Compound & Symmetry & System & Functional & Remark & Result \\
\hline
Si(OH)3–AsH2 in an aqueous environment & - & reactant state, dash marks the bond to be attacked & B3LYP-D4/C-PCM & - & interatomic distance r(Si-As) for the bond to the departing group 2.366 Å \\
Zn and Ge co-doped wurtzite AlN (25% and 25% of cation sites, respectively) & - & fully relaxed Al24Zn12Ge12N48 supercell, one special quasi-random structure & DFT-PBEsol & - & piezoelectrically stiffened longitudinal sound velocity along the c axis 8.83 km/s \\
adsorbed nickel cluster of 2 atoms on clean MgO(100) & - & prior to any reaction with the substrate & HSE06+D3(BJ)//r2SCAN+rVV10 & the same calculation in r2SCAN+rVV10 missed its lab check & energy of the heaped or upright form less the flat-lying form 0.53 eV \\
CH3CH(CH3)CH(CH3)CH3 on the Al-terminated (100) surface of RuAl & - & - & detailed balance with unit sticking on rev-vdW-DF2 & this method missed its lab check on binding energies & log10 of the desorption rate constant in s⁻¹ at 200 °C 10.9; log10 of the desorption rate constant in s⁻¹ at 300 °C 11.6; log10 of the desorption rate constant in s⁻¹ at 400 °C 12.2 \\
Ir surface vacancy at the fcc Ir (311) surface & - & ideal, unreconstructed surface & DFT-PBEsol & the same calculation in r2SCAN missed its lab check on pure metals' adatoms & activation energy for migration along [0-11] 2.00 eV; defect formation energy plus migration barrier in the [0-11] direction 2.65 eV; Em⊥, migration barrier perpendicular to the [0-11] direction 2.14 eV; sum of the formation and migration energies for diffusion across [0-11] 2.79 eV \\
SiI3N(CH3)2_ads → SiI2N(CH3)2_ads + I_ads on silicon-terminated tetragonal WSi2(112) & - & - & r2SCAN+rVV10//rev-vdW-DF2 & the same calculation in rev-vdW-DF2 missed its lab check & ETS − EIS, with the adsorbed reactant as initial state 0.36 eV; ETS relative to the gas-phase reactant -0.89 eV \\
gaseous LaCl3(NH2Me) & - & - & PBE0-D3(BJ) & - & coordination bond length La-Cl, central atom to ligand 2.610 Å; coordination bond length La-N, central atom to ligand 2.582 Å; IAO net atomic charge on the central lanthanum atom 1.13 e; net atomic charge of the central lanthanum atom by Bader partitioning 2.10 e \\
α-cristobalite SiO2(101) with 4.9 F per nm² & - & reaction Si* + F* + HBr(g) → SiBr* + HF(g) at a top Si atom (originally bonded to 3 O and 1 F), 1.63 nm² cell & HSE06-D3(BJ)//r2SCAN+rVV10 & not checked against measurements & ΔE of ligand uptake 0.45 eV \\
the aqueous cleavage of the Ge-O bond of Ge(OH)F2-OGe(OH)3 (a cluster model of GeO2) by HF2⁻ & - & 3 further explicit waters, etchant at 1 mol/L, associative path & ωB97M-V/SMD//B3LYP-D4 & this method missed its lab check; the change with temperature is unreliable & largest free energy barrier at 80 °C measured from the reactants or any preceding on- or off-pathway minimum 39.2 kJ/mol; base-10 logarithm of the per-bond Eyring rate in s⁻¹ at 80 °C and an etchant concentration of 1 mol L⁻¹ 7.1 \\
monoclinic ZrO2 & P21/c & Y on Zr's site next to interstitial H, charge 0, C1 symmetry, local vibrational mode: the 2nd highest of 2, a bend or wag of H across its bond to O & DFT (r2SCAN) & - & mode kinetic energy fraction on the defect H 0.85; modal KE fraction (O neighbour, 0.97 Å from defect H) 0.07 \\
AlMe3 adsorbed on fluorinated α-Al2O3(0001), with 15.3 bridging F per nm² & - & coverage 0.73 per nm², intact & ωB97M-V//r2SCAN+rVV10 & not checked against measurements & binding energy relative to ½ Al2Me6(g) (negative = more stable than the free dimer) 0.06 eV \\
gas-phase dissociative electron attachment e⁻ + EtCOMe → CH3CO⁻ + C2H5 & - & parent molecule: 2-butanone & PBE0-D3(BJ)//ωB97X-D3(BJ) & not checked against measurements & reaction threshold energy from thermochemistry at 0 K 3.17 eV \\
adlayer of Cp on Al-terminated Al3Ti(110) & - & in-plane cell area 1.4 nm² & RPBE//rev-vdW-DF2 & not checked against measurements; the surface itself rearranges & mean energy of formation per adsorbate from CH4(g) and H2(g) at 5.7 per nm² 7.75 eV \\
gas-phase reaction In(NEt2) → In(NHEt) + C2H4 & - & - & ωB97M-V//PBE0-D3(BJ) & not checked against measurements & ΔH_rxn at 298 K 81.3 kJ/mol; reaction Gibbs free energy at 298 K and 1 bar 30 kJ/mol; reaction Gibbs free energy at 500 K and 1 bar -5 kJ/mol; reaction Gibbs free energy at 700 K and 1 bar -40 kJ/mol \\
O vacancy in the vicinity of the a-In3GaZn2O8/a-Al2O3 interface & - & a-Al2O3 side, 5.2 Å from interface 1, site with 4 Al nearest neighbors & hybrid DFT (HSE06) & one site in one model; one charge is only metastable; a nearby site is lower; a lower state of another sort isn't counted; a lower structure may be missing; this method missed its lab check; includes rebonding & 1D configuration coordinate offset ΔQ, charge states +2/0 14.7 amu^½ Å \\
orthorhombic HfO2 (Pbcn, nonpolar) doped with 6.25 cation% V and 3.12 anion% N & - & fully relaxed Hf30V2O62N2 supercell, one special quasi-random structure & HSE06 on r2SCAN+rVV10 geometries & not checked against measurements & total energy relative to the ferroelectric orthorhombic phase (Pca21) -22.4 meV per formula unit \\
gaseous AsCl2Br & - & name: bromodichloroarsine & r2SCAN-D4//ωB97X-D3(BJ) & not checked against measurements & adiabatic ionisation potential (AIP) 9.97 eV; electron affinity (vertical) 0.45 eV; EA (adiabatic) 1.97 eV; anion vertical detachment energy 3.68 eV \\
F_S + V_S (same atomic plane) in a free-standing 2H-MoS2 ML & - & - & hybrid DFT (HSE06) & - & stable defect charge q (EF = midgap) 0.00 e; most positive stable charge state 1 e; lowest stable charge state -1 e \\
product-complex minimum on the gas-phase potential energy surface for MoOF4 + SiH(OSiH3)3 → MoH(O)F3 + SiF(OSiH3)3 & - & singlet; second reactant: a molecular model of a hydride; surface modeled: silica & ωB97X-D3(BJ) & - & r_Mo–F (bond cleaved in the reaction) 2.53 Å; Mo–F Mayer BO (bond cleaved in the reaction) 0.14; r_Si–H (bond cleaved in the reaction) 3.57 Å; Si–H Mayer BO (bond cleaved in the reaction) 0.00; Mo–H separation for the bond created by the reaction 1.69 Å; MBO(Mo–H) for the bond formed during the reaction 0.92 \\
an O vacancy near the interface of Hf0.5Zr0.5O2/SiO2 on Si(001) & - & 0.8 Å into the amorphous SiO2 from interface 3, the second interface of SiO2 with Hf0.5Zr0.5O2, at a site bonded to 1 Hf + 1 Si + 1 Zr & hybrid DFT (HSE06) & one site in one model; a metastable level; not converged with the cell's size; this method missed its lab check & Et − Ev (+2/+1), Si 0.46 eV; thermodynamic transition level (+2/+1), energy below the conduction band minimum of Si 0.66 eV; thermodynamic transition level ε(+2/+1) relative to the valence band maximum of amorphous Hf0.5Zr0.5O2 3.75 eV; trap level (+2/+1) below EC of a-Hf0.5Zr0.5O2 1.56 eV; thermodynamic transition level ε(+2/+1) relative to the valence band maximum of amorphous SiO2 4.31 eV; trap level (+2/+1) below EC of a-SiO2 3.16 eV \\
gas-phase electron-impact dissociative ionization NbFCl + e⁻ → F⁺ + NbCl + 2e⁻ & - & - & PBE0-D3(BJ)//ωB97X-D3(BJ) & not checked against measurements & reaction threshold energy from thermochemistry at 0 K 23.71 eV \\
gas-phase dissociation GeF4(py)⁺ (in loosely held pieces) → GeF4 + pyridine⁺ & - & py: pyridine & ωB97M-V//ωB97X-D3(BJ) & not checked against measurements & dissociation energy at 0 K 0.15 eV \\
a-InGaZnO (In:Ga:Zn = 2:3:1) & - & O atom (bonded to 3 In and 1 Ga; 2.89 Å from the defect) at interstitial H (charge +1; as a hydroxyl; nearest metals Ga at 2.4 Å, Ga at 2.7 Å, In at 2.7 Å, Zn at 2.8 Å and Ga at 2.9 Å) & DFT (r2SCAN) & not checked against measurements; a learned potential made the glass; without the cell's charged background, about 0.2 eV higher per unit of positive charge; with the core hole its sign may differ & O 1s binding energy shift without final-state effects, relative to the O average in the defect-free film 0.27 eV; O 1s binding energy shift in the initial-state approximation, relative to the same atom without the defect 0.21 eV \\
indium gallium zinc oxide & P2/m & substitutional vanadium impurity at the gallium site, cation-ordered cell, M = 1 μB at charge +1, M = 2 μB at charge 0 & DFT (r2SCAN) & one charge would lose its carrier to a band; such values missed their lab check & relaxation energy in charge state +1, from the equilibrium geometry of charge state 0 1.03 eV; S (q = +1, from the q = 0 geometry) 29; accepting-mode phonon energy ħΩ for charge state +1, along the +1/0 configuration coordinate 30 meV; accepting-mode phonon energy ħΩ for charge state 0, along the +1/0 configuration coordinate 29 meV; emission bandwidth at 0 K for hole capture by a center of charge 0 0.42 eV \\